First-principles data

r²SCAN+rVV10 predicts that CF3COOH adsorbed on Ru(0001), with a quarter layer of O in hcp hollows (2×2) (coverage 0.99 per nm², intact) has an adsorbate charge state from Bader charge analysis (net charge, electron gain negative) of -0.01 e and an adsorbate-induced work-function shift, Δφ of -0.03 eV.